DFT results

Crystal  Case  Method  Remark  Result
parallel bilayer of GeI2 in AbC CaB stacking  sites lettered from the bottom, anions in capitals  optB86b-vdW  not checked against measurements; sensitive to the choice of valence shells  total energy relative to the AbC AbC-stacked bilayer 78.45 meV per unit cell; vdW gap d_vdW (atomic plane to atomic plane) 4.047 Å
bilayer of BiTeCl (Te-Bi-Cl from the bottom) in AbC BcA stacking  sites lettered from the bottom, anions in capitals  r2SCAN+rVV10  not checked against measurements  total energy relative to the AbC AbC-stacked bilayer 0.54 meV per unit cell; potential step ΔV (upper minus lower vacuum) -1873.6 mV; electron transfer between the layers (positive when the upper layer gains electrons) -2.66 ×10¹² cm⁻²
bilayer of PtSSe (Se-Pt-S from the bottom) on ZrS₂ in AbC CaB stacking  sites lettered from the bottom, anions in capitals, strained to a common lattice  rev-vdW-DF2  not checked against measurements; sensitive to the choice of valence shells  total energy relative to the AbC AbC-stacked bilayer 88.85 meV per unit cell; vdW gap d_vdW (atomic plane to atomic plane) 3.573 Å
SnSSe(Se-Sn-S)/ZrSe₂, halfway between AbC AbC and AbC BcA, SnSSe on top and its atoms listed from the bottom  sites lettered from the bottom, anions in capitals, strained to a common lattice  r2SCAN+rVV10  not checked against measurements  total energy relative to the AbC AbC-stacked bilayer 21.50 meV per unit cell; vdW gap d_vdW (atomic plane to atomic plane) 3.254 Å; potential step ΔV (upper minus lower vacuum) -287.3 mV